Calculated properties

1. NiCl2, freestanding sheet, +1.2% equibiaxial in-plane strain: DFT-PBEsol conduction band minimum below the vacuum level 5.42 eV
2. HfSe2, freestanding sheet: PW91 conduction band minimum below the vacuum level 4.99 eV
3. SnS2, freestanding sheet: DFT-PBEsol conduction band minimum below the vacuum level 5.21 eV
4. BiSbS3, freestanding sheet, +2.4% equibiaxial in-plane strain: DFT (LDA) (remark: doubtful) conduction band minimum below the vacuum level 5.62 eV
5. WS2, freestanding sheet, +3% equibiaxial in-plane strain: DFT-PBE conduction band minimum below the vacuum level 4.40 eV
6. BiSbSe3, freestanding sheet, uniaxially strained by +1% along a shortest lattice vector: HSE06@PBE (remark: doubtful) conduction band minimum below the vacuum level 4.93 eV
7. GeTe, freestanding sheet: vdW-DF-C09 conduction band minimum below the vacuum level 3.45 eV
8. SnS, freestanding sheet: DFT-PBEsol conduction band minimum below the vacuum level 3.22 eV
9. InBiSb4Se6Te3, freestanding sheet, +2.4% equibiaxial in-plane strain: r2SCAN+D4 (remark: doubtful) conduction band minimum below the vacuum level 4.84 eV
10. WTe2, freestanding sheet: RPBE conduction band minimum below the vacuum level 3.60 eV
11. Bi2Se3, sheet: DFT-PBE conduction band minimum below the vacuum level 4.52 eV
12. HfPtSe3Te, sheet, +0.8% biaxial strain in its plane: DFT (LDA) (remark: doubtful) conduction band minimum below the vacuum level 4.70 eV
13. ordered GeS0.5Se0.5, freestanding sheet, -1.2% equibiaxial in-plane strain: DFT-PBEsol conduction band minimum below the vacuum level 3.38 eV
14. Si2AsP, sheet, +2% biaxial strain in its plane: HSE06@PBE (remark: doubtful) conduction band minimum below the vacuum level 3.68 eV
15. MoSTe, freestanding sheet: revPBE (remark: doubtful) conduction band minimum below the vacuum level 3.28 eV
16. Mg2ZnCl6, freestanding sheet: PBE+D3(BJ) conduction band minimum below the vacuum level 2.72 eV
17. GaS, freestanding sheet, -0.8% in-plane uniaxial strain perpendicular to the shortest lattice vector: DFT-PBE conduction band minimum below the vacuum level 3.76 eV
18. SnCrTe3, freestanding sheet: hybrid DFT (HSE06) (remark: doubtful: the step to a band edge, which was taken from another method's bands, may not hold here) conduction band minimum below the vacuum level 4.36 eV
19. Hg3Pb2SiCl18, sheet: DFT (r2SCAN) conduction band minimum below the vacuum level 6.20 eV
20. BAs, freestanding sheet: PW91 conduction band minimum below the vacuum level 4.17 eV
21. AlN, freestanding sheet, uniaxially strained by -0.8% along a shortest lattice vector: DFT-PBEsol conduction band minimum below the vacuum level 2.43 eV
22. MoS2, freestanding sheet: HSE06@PBE conduction band minimum below the vacuum level 3.89 eV
23. ZrBr2, freestanding sheet: HSE06@PBE conduction band minimum below the vacuum level 3.34 eV
24. Cu2Ga2SSe3, freestanding sheet: PBE+D3(BJ) (remark: doubtful) conduction band minimum below the vacuum level 5.18 eV
25. SnP2S6, freestanding sheet, +1% equibiaxial in-plane strain: PBE+D3 conduction band minimum below the vacuum level 5.23 eV
26. SnGeO2, sheet, +1.2% uniaxial strain along a shortest lattice vector: DFT-PBE conduction band minimum below the vacuum level 2.50 eV
27. BiSb5Te9, sheet, +0.5% uniaxial strain along a shortest lattice vector: HSE06@PBE conduction band minimum below the vacuum level 4.23 eV
28. MoTe2, freestanding sheet: rSCAN conduction band minimum below the vacuum level 3.99 eV
29. TiSnS4, sheet: DFT (r2SCAN) conduction band minimum below the vacuum level 6.34 eV
30. NbSeI2, freestanding sheet, -1.2% equibiaxial in-plane strain: DFT-PBE conduction band minimum below the vacuum level 4.64 eV
31. ordered Cd0.75Zn0.25Cl2, freestanding sheet: RPBE conduction band minimum below the vacuum level 3.24 eV
32. AlNbAs2Br2, freestanding sheet, +0.8% equibiaxial in-plane strain: DFT-PBEsol (remark: doubtful) conduction band minimum below the vacuum level 4.99 eV